## Ba3SrPt8Ge2Sb6 [Fmm2]
SevenNet-l3i5 (machine-learned potential) results
formation energy: -0.8 eV/atom

## Sb₃Te₂Se₂ [C2/m, no. 12]
optB88-vdW results
remark: doubtful: it includes the strain energy of another functional's geometry
formation energy: -0.1 eV/atom